According to r2SCAN, orthorhombic BaGa2Al4 (Cmmm) has a 5p orbital population per Ba atom (occupied states) of 5.9, an occupied Ba 5p band centre relative to EF of -13.84 eV, a 4s orbital population per Ga atom (occupied states) of 1.2, an occupied Ga 4s band centre relative to EF of -6.21 eV, a 4p orbital population per Ga atom (occupied states) of 2.5 and an occupied Ga 4p band centre relative to EF of -3.06 eV.

At the r2SCAN level, orthorhombic FePd3Cu2 (Cmmm) shows a 3d orbital population per Fe atom (occupied states) of 6.4, an occupied Fe 3d band centre relative to EF of -3.98 eV, a 4d orbital population per Pd atom (occupied states) of 9.4, an occupied Pd 4d band centre relative to EF of -3.21 eV, a 3d orbital population per Cu atom (occupied states) of 9.8 and an occupied Cu 3d band centre relative to EF of -2.27 eV.

According to r2SCAN, monoclinic Cr3Pd2 (C2/m) has a 3d orbital population per Cr atom (occupied states) of 5.0, an occupied Cr 3d band centre relative to EF of -1.95 eV, a 4d orbital population per Pd atom (occupied states) of 9.3 and an occupied Pd 4d band centre relative to EF of -3.09 eV.

At the r2SCAN+rVV10 level, K2TlInBr6 (R3) shows a 3p orbital population per K atom (occupied states) of 6.0, a centre of gravity of the occupied K 3p states with respect to the top of the valence band of -12.43 eV, a 6s orbital population per Tl atom (occupied states) of 1.9, a centre of gravity of the occupied Tl 6s states with respect to the top of the valence band of -3.32 eV, a 6p orbital population per Tl atom (occupied states) of 0.9 and a 5s orbital population per In atom (occupied states) of 0.9.

At the r2SCAN level, tetragonal HfNbAu (P4/nmm) shows a 5d orbital population per Hf atom (occupied states) of 3.0, an occupied Hf 5d band centre relative to EF of -2.28 eV, a 4d orbital population per Nb atom (occupied states) of 4.3, an occupied Nb 4d band centre relative to EF of -1.60 eV, a 5d orbital population per Au atom (occupied states) of 9.5 and an occupied Au 5d band centre relative to EF of -5.36 eV.

At the r2SCAN+rVV10 level, C15H19NO3S (P-1) shows a 2p orbital population per N atom (occupied states) of 3.8, a centre of gravity of the occupied N 2p states with respect to the top of the valence band of -3.98 eV, a 3p orbital population per S atom (occupied states) of 4.0 and a centre of gravity of the occupied S 3p states with respect to the top of the valence band of -2.21 eV.

According to r2SCAN, Ni3Pd2In8 (Cmmm) has a 5p orbital population per In atom (occupied states) of 2.1 and an occupied In 5p band centre relative to EF of -3.56 eV.

According to r2SCAN, tetragonal Cr2Pd9Sn (P4/mmm) has a 3d orbital population per Cr atom (occupied states) of 4.8, an occupied Cr 3d band centre relative to EF of -1.80 eV, a 4d orbital population per Pd atom (occupied states) of 9.3, an occupied Pd 4d band centre relative to EF of -2.79 eV, a 5s orbital population per Sn atom (occupied states) of 1.4 and an occupied Sn 5s band centre relative to EF of -7.80 eV.

According to r2SCAN, monoclinic La3RuSi3 (C2/m) has a 5d orbital population per La atom (occupied states) of 2.2, an occupied La 5d band centre relative to EF of -1.99 eV, a 4f orbital population per La atom (occupied states) of 0.1, an occupied La 4f band centre relative to EF of -1.62 eV, a 4d orbital population per Ru atom (occupied states) of 7.4 and an occupied Ru 4d band centre relative to EF of -2.40 eV.

According to r2SCAN+U, LiCrP2O7 (P21) has a 3d orbital population per Cr atom (occupied states) of 4.0, a centre of gravity of the occupied Cr 3d states with respect to the top of the valence band of -2.31 eV, a 3p orbital population per P atom (occupied states) of 1.1, a centre of gravity of the occupied P 3p states with respect to the top of the valence band of -6.13 eV, a 2p orbital population per O atom (occupied states) of 5.0 and a centre of gravity of the occupied O 2p states with respect to the top of the valence band of -3.79 eV.

At the r2SCAN+U level, monoclinic CuPtSbO6 (C2/c) shows a 3d orbital population per Cu atom (occupied states) of 9.2, a centre of gravity of the occupied Cu 3d states with respect to the top of the valence band of -3.70 eV, a 5d orbital population per Pt atom (occupied states) of 7.4, a centre of gravity of the occupied Pt 5d states with respect to the top of the valence band of -4.17 eV, a 5s orbital population per Sb atom (occupied states) of 0.7 and a centre of gravity of the occupied Sb 5s states with respect to the top of the valence band of -8.36 eV.

According to r2SCAN, orthorhombic Ba3NbF10 (Cmcm) has a 5p orbital population per Ba atom (occupied states) of 5.9, a centre of gravity of the occupied Ba 5p states with respect to the top of the valence band of -12.85 eV, a 4d orbital population per Nb atom (occupied states) of 2.5, a centre of gravity of the occupied Nb 4d states with respect to the top of the valence band of -5.28 eV, a 2p orbital population per F atom (occupied states) of 5.6 and a centre of gravity of the occupied F 2p states with respect to the top of the valence band of -5.78 eV.

At the r2SCAN+rVV10 level, triclinic C14H17N3S (P-1) shows a 2p orbital population per C atom (occupied states) of 2.8, a centre of gravity of the occupied C 2p states with respect to the top of the valence band of -5.46 eV, a 1s orbital population per H atom (occupied states) of 0.7, a centre of gravity of the occupied H 1s states with respect to the top of the valence band of -6.06 eV, a 2p orbital population per N atom (occupied states) of 3.6 and a centre of gravity of the occupied N 2p states with respect to the top of the valence band of -5.29 eV.

According to r2SCAN+rVV10, monoclinic CaLaY2Sb4 (P2/m) has a 5p orbital population per Sb atom (occupied states) of 4.0 and an occupied Sb 5p band centre relative to EF of -1.39 eV.

At the r2SCAN level, monoclinic Pd8AlSi2 (C2/m) shows a 4d orbital population per Pd atom (occupied states) of 9.3, an occupied Pd 4d band centre relative to EF of -3.19 eV, a 3p orbital population per Al atom (occupied states) of 2.1, an occupied Al 3p band centre relative to EF of -3.42 eV, a 3p orbital population per Si atom (occupied states) of 2.6 and an occupied Si 3p band centre relative to EF of -4.64 eV.

At the r2SCAN level, trigonal SrRhAsO6 (P312) shows a 2p orbital population per O atom (occupied states) of 4.9 and a centre of gravity of the occupied O 2p states with respect to the top of the valence band of -3.32 eV.

At the r2SCAN level, MgRuSi (P4/nmm) shows a 4d orbital population per Ru atom (occupied states) of 7.8, an occupied Ru 4d band centre relative to EF of -2.39 eV, a 3p orbital population per Si atom (occupied states) of 3.2 and an occupied Si 3p band centre relative to EF of -3.28 eV.

According to r2SCAN, hexagonal Gd2CI (P63/mmc) has a 5d orbital population per Gd atom (occupied states) of 2.1, an occupied Gd 5d band centre relative to EF of -3.18 eV, a 4f orbital population per Gd atom (occupied states) of 7.0, an occupied Gd 4f band centre relative to EF of -5.54 eV, a 2p orbital population per C atom (occupied states) of 3.3 and an occupied C 2p band centre relative to EF of -2.26 eV.

At the r2SCAN+rVV10 level, La6BiTe5 (C2/m) shows a 5d orbital population per La atom (occupied states) of 2.2, a 4f orbital population per La atom (occupied states) of 0.2, an occupied La 4f band centre relative to EF of -1.93 eV, a 6s orbital population per Bi atom (occupied states) of 1.5, an occupied Bi 6s band centre relative to EF of -11.00 eV and a 6p orbital population per Bi atom (occupied states) of 3.7.

At the r2SCAN level, ScZr3C2 (P-3m1) shows a 3d orbital population per Sc atom (occupied states) of 1.7, an occupied Sc 3d band centre relative to EF of -1.72 eV, a 4d orbital population per Zr atom (occupied states) of 2.9, an occupied Zr 4d band centre relative to EF of -2.03 eV, a 2p orbital population per C atom (occupied states) of 3.3 and an occupied C 2p band centre relative to EF of -2.98 eV.

At the r2SCAN level, tetragonal Pt2VGa (P4/mmm) shows a 4p orbital population per Ga atom (occupied states) of 2.3 and an occupied Ga 4p band centre relative to EF of -5.55 eV.

At the r2SCAN+rVV10 level, monoclinic C8H40N4O16P4 (P21/c) shows a 2p orbital population per C atom (occupied states) of 3.2, a centre of gravity of the occupied C 2p states with respect to the top of the valence band of -4.09 eV, a 1s orbital population per H atom (occupied states) of 0.6, a centre of gravity of the occupied H 1s states with respect to the top of the valence band of -5.17 eV, a 3p orbital population per P atom (occupied states) of 1.1 and a centre of gravity of the occupied P 3p states with respect to the top of the valence band of -4.85 eV.

According to r2SCAN+U, TlCa2PuCl8 (P2/m) has a 3p orbital population per Cl atom (occupied states) of 5.6 and a centre of gravity of the occupied Cl 3p states with respect to the top of the valence band of -2.59 eV.

According to r2SCAN, hexagonal Zr6MnBi2 (P-62m) has a 6p orbital population per Bi atom (occupied states) of 3.6 and an occupied Bi 6p band centre relative to EF of -3.49 eV.

According to r2SCAN, tetragonal AgPbInF6 (P42nm) has a 4d orbital population per Ag atom (occupied states) of 9.9, a centre of gravity of the occupied Ag 4d states with respect to the top of the valence band of -0.67 eV, a 6s orbital population per Pb atom (occupied states) of 1.9, a centre of gravity of the occupied Pb 6s states with respect to the top of the valence band of -5.38 eV, a 6p orbital population per Pb atom (occupied states) of 0.6 and a centre of gravity of the occupied Pb 6p states with respect to the top of the valence band of -4.41 eV.

According to r2SCAN+rVV10, La2ZnSb (Amm2) has a 5d orbital population per La atom (occupied states) of 2.3, an occupied La 5d band centre relative to EF of -1.68 eV, a 4f orbital population per La atom (occupied states) of 0.1, an occupied La 4f band centre relative to EF of -1.59 eV, a 3d orbital population per Zn atom (occupied states) of 9.9 and an occupied Zn 3d band centre relative to EF of -7.26 eV.

According to r2SCAN, hexagonal La4NS3Cl3 (P63mc) has a 5d orbital population per La atom (occupied states) of 1.5, a centre of gravity of the occupied La 5d states with respect to the top of the valence band of -2.58 eV, a 4f orbital population per La atom (occupied states) of 0.2, a centre of gravity of the occupied La 4f states with respect to the top of the valence band of -1.21 eV, a 2p orbital population per N atom (occupied states) of 3.8 and a centre of gravity of the occupied N 2p states with respect to the top of the valence band of -0.96 eV.

According to r2SCAN, A-type Tb2O3 has a 5d orbital population per Tb atom (occupied states) of 1.2, a centre of gravity of the occupied Tb 5d states with respect to the top of the valence band of -2.35 eV, a 2p orbital population per O atom (occupied states) of 4.9 and a centre of gravity of the occupied O 2p states with respect to the top of the valence band of -1.67 eV.

At the r2SCAN level, orthorhombic BaRh2Zn5 (Immm) shows a 5p orbital population per Ba atom (occupied states) of 6.0, an occupied Ba 5p band centre relative to EF of -13.67 eV, a 4d orbital population per Rh atom (occupied states) of 9.0, an occupied Rh 4d band centre relative to EF of -2.28 eV, a 3d orbital population per Zn atom (occupied states) of 10 and an occupied Zn 3d band centre relative to EF of -7.19 eV.

According to r2SCAN+rVV10, orthorhombic CsNaTiSe3 (Cmcm) has a 5p orbital population per Cs atom (occupied states) of 6.0, a centre of gravity of the occupied Cs 5p states with respect to the top of the valence band of -7.93 eV, a 3d orbital population per Ti atom (occupied states) of 2.6, a centre of gravity of the occupied Ti 3d states with respect to the top of the valence band of -2.03 eV, a 4p orbital population per Se atom (occupied states) of 4.9 and a centre of gravity of the occupied Se 4p states with respect to the top of the valence band of -1.75 eV.

At the r2SCAN level, orthorhombic Sc5IrBi2 (Pnma) shows a 3d orbital population per Sc atom (occupied states) of 1.8, an occupied Sc 3d band centre relative to EF of -1.89 eV, a 5d orbital population per Ir atom (occupied states) of 8.0, an occupied Ir 5d band centre relative to EF of -3.04 eV, a 6s orbital population per Bi atom (occupied states) of 1.7 and an occupied Bi 6s band centre relative to EF of -11.57 eV.

According to r2SCAN+rVV10, trigonal TlSbO3 (P-31c) has a 5p orbital population per Sb atom (occupied states) of 1.1, a centre of gravity of the occupied Sb 5p states with respect to the top of the valence band of -5.32 eV, a 2p orbital population per O atom (occupied states) of 5.0 and a centre of gravity of the occupied O 2p states with respect to the top of the valence band of -3.32 eV.